formula & symmetry & case & functional & remark & result \\
\hline
gaseous HNO3 & - & name: nitric acid & PBE0-D3(BJ)//ωB97X-D3(BJ) & - & ionisation energy (vertical) 12.36 eV \\
parallel bilayer of HfS2 on ZrS2 in AbC CaB stacking & - & stacking sequence read from the bottom up, capital letters denote anions, lattice-matched by strain & rev-vdW-DF2 & not checked against measurements & ΔV (top vacuum − bottom vacuum) 39.3 mV \\
4-atom Ir cluster on the bare RuO$_2$(110) surface & - & unreacted with the surface & RPBE & the same calculation in r2SCAN+rVV10 missed its lab check; the slab's magnetism may be an artefact & energy of the heaped or upright form less the flat-lying form 0.52 eV \\
commensurately strained In$_{0.5}$Ga$_{0.5}$As on (001) InP & - & mean line of the regular P atoms inside the InP in a stack & PBEsol on HSE06 geometries & one small model of the interface; the alloy is an ordered stand-in & site-to-site standard deviation of the initial-state P 2p binding energy shift 0.00 eV \\
Mo(C$_6$H$_6$)$_2$ on Mo(111) & - & - & optB88-vdW//rev-vdW-DF2 & the same calculation in rev-vdW-DF2 missed its lab check & surface binding energy of the adsorbate, E$_b$ (negative if bound) -1.39 eV; E$_{form}$ (ref. Mo(s), CH$_4$(g), H$_2$(g)) 12.76 eV \\
orthorhombic Y$_2$Ni$_2$In & Cmmm, #65 & geometry optimized at the r²SCAN level, axis convention c < a < b & LAK + Boltzmann transport with a constant relaxation time & the same calculation in r2SCAN missed its lab check on Hall coefficients for a constant mean free path; a component's sign depends on the scattering that is assumed; so anisotropic that a polycrystal's value can lie far from the mean & 295 K ordinary Hall coeff. (low field, B along a, − for electrons, + for holes) -2.67 ×10⁻¹⁰ m³/C; low-field ordinary Hall constant at 295 K for a field applied along the b direction (positive if hole-like) -0.127 ×10⁻¹⁰ m³/C; ordinary Hall resistivity per unit field ρ$_H$/B at 295 K for weak B along c (negative for electron-like conduction) -0.887 ×10⁻¹⁰ m³/C; direction-averaged initial slope dρ_H/dB of the ordinary Hall resistivity at 295 K (negative if electron-like) -1.23 ×10⁻¹⁰ m³/C \\
α-cristobalite SiO$_2$(101) with 4.9 Q³ silanols/nm² & - & N atom (in C6H20HfLaN3O2; bonded to 2 C and Hf; one of 2 alike) of the adsorbed product of the step La-O-H* + Hf(NMe2)4 → La-O-Hf(NMe2)3* + HNMe2 (earlier: LaCp3 binds at O-H and loses Cp as CpH, then H2O replaces the grafted group's Cp with OH, releasing CpH (twice)), adsorbate coverage of 0.61 per nm² & PBEsol ΔSCF on r2SCAN+rVV10 geometries & its lab check passed, but had no case like this; the product may have lower forms; less sure, as electrons probably drifted into a level that the hole pulls down & binding energy E$_b$ of the nitrogen 1s level with respect to the vacuum level of the surface without adsorbates (calibrated to one measured line) 403.33 eV \\
surface reaction AlH(CH$_3$)$_2$_ads → AlH(CH$_3$)_ads + CH$_3$_ads on Al$_3$Ta(110), Al termination & - & - & r2SCAN+rVV10//rev-vdW-DF2 & this method puts whole depositions too far uphill & reaction energy with each species adsorbed separately 0.41 eV \\
amorphous In-Ga-Zn-O (In:Ga:Zn = 2:3:1) & - & O atom (bonded to 1 In and 2 Ga; to 1 In and 3 Ga without the defect; 3.30 Å from the defect) at interstitial H (charge -1; as a hydroxyl; nearest metals Zn at 2.5 Å, Ga at 2.5 Å, Ga at 2.6 Å, Ga at 2.8 Å and Ga at 3.2 Å) & r²SCAN & not checked against measurements; a learned potential made the glass; metals trap two of the electrons, and in HSE06 such forms are almost never as stable as charge +1; without the cell's charged background, about 0.2 eV higher per unit of positive charge; with the core hole its sign may differ & O 1s BE shift (initial state only) vs. mean O BE of the defect-free film -0.09 eV; initial-state oxygen 1s core-electron binding energy minus that of the same atom without the defect 0.16 eV \\
the reaction Ti(N(CH3)2)(NH)* + H* → Ti(NH)* + HN(CH3)2* on N/Ti-terminated TiN(100) & - & - & optB88-vdW//rev-vdW-DF2 & the same calculation in rev-vdW-DF2 missed its lab check; the saddle is only one stage's, and another may be higher; DFT didn't follow the whole path & barrier height from the separately adsorbed reactants 1.56 eV \\
elementary step cyclo[CH(O)CH$_2$CHCHCHCH$_2$CH$_2$CH]* → cyclo[CH(O)CH$_2$CHCHCHCHCH$_2$CH]* + H* on the Cu(111) surface & - & - & harmonic transition-state theory on RPBE//rev-vdW-DF2 & - & lg(k$_{fwd}$/s⁻¹) at 200 °C 6.1; lg(k$_{fwd}$/s⁻¹) at 300 °C 7.4; lg(k$_{fwd}$/s⁻¹) at 400 °C 8.3; base-10 logarithm of the per-site reverse rate constant in s⁻¹ at 300 °C and unit coverages 8.0 \\
Ru in place of one Ni atom in the top plane of the ferromagnetic Ni(100) surface & - & - & r2SCAN+rVV10 on rescaled rev-vdW-DF2 geometries & the same calculation in rev-vdW-DF2 missed its lab check on pure metals & Ru_Ni defect formation energy (μ_Ru from solid Ru, μ_Ni from ferromagnetic bulk Ni) 0.46 eV; solute segregation energy (zero at the corresponding site 5.2 Å deep, negative where this site is more stable) 0.03 eV \\
orthorhombic Cu$_7$Cd$_4$As & Pnnm, #58 & geometry optimized at the r²SCAN level, axis convention c < a < b & HSE06 + Boltzmann transport with a constant mean free path & not checked against measurements & transverse Lorentz-force magnetoresistance Δρ/ρ (mean over three axes, B × MFP = 100 T nm) 5.6 %; transverse Lorentz-force magnetoresistance Δρ/ρ (mean over three axes, B × MFP = 1000 T nm) 120 %; longitudinal orbital magnetoresistance Δρ/ρ at Bℓ = 100 T nm, averaged over three axes 2.6 %; longitudinal orbital magnetoresistance Δρ/ρ at Bℓ = 1000 T nm, averaged over three axes 36 % \\
zinc-blende Si$_{0.5}$Ge$_{0.5}$ & - & C in an interstitial position, chemically ordered alloy, total spin moment of 1 μ_B in the +1 charge state and 0 μ_B in the 0 charge state & r2SCAN + one-dimensional multiphonon theory with HSE06 coupling & from an extrapolated curve; such values missed their lab check badly, and real capture can be far faster & direct non-radiative multiphonon capture cross-section for holes at room temperature, defect initially in charge state 0 1.1e-14 cm² \\
H$_3$PO$_4$-induced Si–N bond scission at the Si(NH$_2$)$_2$-NH unit of the silicon nitride model ring Si(NH$_2$)$_2$NH(SiH$_2$NH)$_2$ in water & - & 3 additional explicit water molecules, 1 M etchant, associative mechanism & PBE0-D3(BJ)/SMD//B3LYP-D4 & this method missed its lab check; in ωB97M-V/SMD it lies below a neighboring minimum, so is no barrier from that side & ΔG(separated reactants → TS2) at 25 °C (H transfer) -29.4 kJ/mol \\
L10 NbIr & - & DFT-r2SCAN optimised crystal structure & HSE & the lattice has imaginary phonons at 295 K in one or more functionals & ⟨v$_F$⟩ 8.44 ×10⁵ m/s \\
amorphous HfO$_2$ with 6.7×10¹⁴ OH/cm² & - & tricarbonyl(trimethylenemethane)ruthenium adsorbed on a full inhibitor layer of trimethoxy(propyl)silane (bound by Si(nPr)(OMe)3 + H* → SiC5H13O2* + CH4O; 2.5 per nm²), less one molecule per cell,, cell footprint 1.19 nm², gas pressure set to 10 Pa & transition-state theory on HSE06-D3(BJ)//r2SCAN+rVV10 & not checked against measurements; one patch of a glass that a learned potential made; with estimated vibrations & log10 of the equilibrium fractional coverage by the intact molecule at 250 °C, ignoring reactions -7.2 \\
calcium and silicon co-doped AlN, hexagonal BN-like polymorph with planarity enforced, 8.33% and 8.33% of cation sites respectively & - & on a wurtzite-phase (0001) template at +1% epitaxial strain, single quasirandom Al$_{40}$Ca$_4$Si$_4$N$_{48}$ supercell & GGA-PBEsol & the same calculation in HSE06 missed its lab check & calculated VBM–CBM gap (counting any defect levels) 2.92 eV \\
vacancy-compensated Ca-doped Hf$_{0.5}$Zr$_{0.5}$O$_2$ in the antipolar Pbca structure, 3.12% Ca on cation sites, 1.56% V_O on O sites & - & +3% biaxial strain relative to the polar phase's (111) plane, lowest-energy orientation for this phase, one Zr$_{16}$Hf$_{15}$CaO$_{63}$ SQS cell & GGA-PBEsol & not checked against measurements & smallest of the three pseudocubic lattice parameters 5.096 angstrom; intermediate-length cell edge in the pseudocubic setting 5.131 angstrom; long-axis lattice parameter of the pseudocubic cell 5.308 angstrom \\
Sn-doped wurtzite Zn$_{0.67}$Mg$_{0.33}$O with Sn on 2.08% of cation sites and charge-compensating vacancies on 2.08% of cation sites & - & fully relaxed Zn$_{30}$Mg$_{16}$SnO$_{48}$ supercell, one special quasi-random structure & HSE & this method missed its lab check & calculated VBM–CBM gap (counting any defect levels) 2.73 eV \\
substitutional zinc on an tantalum site in a-Ta$_2$N & - & avg. over sites & PBEsol on r2SCAN geometries & not checked against measurements; a learned potential made the glass; only 1 site gave a value; sites were chosen for an easy hop of the host's atom & E$_b$(solute–V_Ta), neighbouring pair, positive for attraction 0.35 eV \\
a-In-Ga-O (cation ratio In:Ga = 3:1) & - & O atom (bonded to 3 In and 1 Ga; 2.75 Å from the defect) at an O vacancy holding one H (charge -1; as H on metal; the missing O was bonded to 1 In and 2 Ga; nearest metals Ga at 1.8 Å, In at 2.0 Å, Ga at 2.7 Å, Ga at 3.0 Å and Ga at 3.5 Å) & HSE06 on r2SCAN geometries & such values missed their lab check; a learned potential made the glass; it may ionize in a larger cell; metals trap two of the electrons, and in HSE06 such forms are almost never as stable as charge +1 & ¹⁷O quadrupolar coupling constant C_Q 3.55 MHz \\
wurtzite-phase Al$_{0.67}$Sc$_{0.33}$N(0001) layer between two aluminum (111) contacts held at the same potential & - & 8 cation planes thick, ordered alloy with zigzag chains of the rarer cation, fcc Al strained to fit the film, abrupt single-domain model, with 1 N added for each outermost cation at its top interface, polarized toward the top interface & r2SCAN+rVV10 & not checked against measurements; an electrode reconstructed; a band edge is near the Fermi level in r2SCAN+rVV10, so carriers may spill into the film & out-of-plane internal field E$_{int}$ in the film (positive if parallel to the polarization) -3.9 MV/cm \\
Hf-doped wurtzite ZnO with Hf on 4.17% of cation sites and charge-compensating vacancies on 4.17% of cation sites & - & zero external stress, random alloy modelled by one Zn$_{44}$Hf$_2$O$_{48}$ SQS, no domain walls & r²SCAN & not checked against measurements & 33 component of the piezoelectric stress tensor e 0.98 C/m2; 31 component of the piezoelectric stress tensor e -0.60 C/m2; 15 component of the piezoelectric stress tensor e -0.47 C/m2; substrate-clamped piezoelectric coefficient (e$_{31}$,f) -1.20 C/m2 \\
rhombohedral vanadium(III) fluoride (VF$_3$) & R$\bar{3}$c, #167 & - & rev-vdW-DF2 & not checked against measurements; open d shells are described poorly without a U & enthalpy of formation at 298 K from solid V and F$_2$ gas at 1 bar (harmonic approximation) -2.951 eV per atom \\
monoclinic P21/c Hf$_{0.5}$Zr$_{0.5}$O$_2$ with 6.25% Ge substitution on the cation sublattice and 3.12% uncompensated vacancies on the O sublattice & - & fully relaxed Hf$_{15}$Zr$_{15}$Ge$_2$O$_{62}$ supercell, one special quasi-random structure & LDA & not checked against measurements & E − E_Pca2_1 -24.8 meV per formula unit \\
antipolar orthorhombic (Pbca) Hf0.5Zr0.5O2 with Lu on 3.12% of the cation sites and Ta on 3.12% of the cation sites & - & stress-free, one quasi-random Hf15Zr15LuTaO64 cell & LDA & not checked against measurements & E − E_Pca2_1 -16.3 meV per formula unit \\
amorphous Ga$_2$O$_3$ & - & O atom (bonded to 4 Ga at 1.86 to 2.08 Å), pristine, quenched model 4 & r2SCAN with semicore states & such values missed their lab check; a learned potential made the glass & ¹⁷O quadrupolar coupling constant C_Q 4.39 MHz \\
hydroxylated monoclinic ZrO2(-111), with 4.5 bridging OH per nm² & - & surface Zr atom (bonded to 6 O, and to C of the adsorbate; 1.6 Å below the adsorbate-free surface's top heavy atom) beside the adsorbed product of the step OH* + aniline → NHPh* + H2O, coverage 0.75 per nm² & PBEsol ΔSCF on r2SCAN+rVV10 geometries & its lab check passed, but had no case like this; its calibration, in a metal, may not carry over; the product may have lower forms; less sure for a transition metal in a compound & binding energy E$_b$ of the zirconium 3d5/2 level with respect to the vacuum level of the surface without adsorbates (calibrated to one measured line) 185.47 eV \\
isolated Cr atom on suspended single-layer h-BN with a V_B defect whose 3 nearest-neighbour atoms are replaced by O & - & - & HSE06+rVV10 on r2SCAN+rVV10 geometries & not checked against measurements; assumes that the spin changes freely & out-of-plane migration barrier through the layer from the landing site 2.59 eV \\
a-In-Ga-O (cation ratio In:Ga = 1:1) & - & O atom (bonded to 1 In and 2 Ga; 3.06 Å from the defect) at interstitial H (charge -1; as H on metal; nearest metals In at 1.8 Å, Ga at 2.7 Å, In at 2.8 Å, Ga at 2.9 Å and Ga at 3.1 Å) & r²SCAN & such values missed their lab check; a learned potential made the glass; usually not the lowest form at this charge & ¹⁷O quadrupolar coupling constant C_Q 5.15 MHz; electric field gradient asymmetry parameter 0.68 \\
rutile TiO2 with 1 La for Ti and 1 interstitial H in 16 formula units & - & lowest arrangement found, stress-free, space group P1, the ideal rutile cell's axes a ≤ b, single domain at 0 K and fixed strain & LDA & the same calculation in r2SCAN+rVV10 missed its lab check; the rutile cell is partly reconstructed; the rutile cell can't hold a distortion that may lower it; seems to include a switch that may be irreversible; the cell is polar, so this may be a frozen ferroelectric's response; undoped rutile TiO2 comes out much too soft & c-axis relative permittivity between −1 and +1 MV/cm 248; field-induced polarization at 1 MV/cm along c (stiffer field polarity) 14.78 μC cm⁻²; electrostatic energy density stored under a c-axis field of 1 MV/cm in the stiffer sense 6.88 J/cm³; ΔP$_c$ at 1 MV/cm (E ∥ c, softer sense) 28.99 μC cm⁻²; energy stored per unit volume at 1 MV/cm with the field along c in the more easily polarised sense 13.43 J/cm³ \\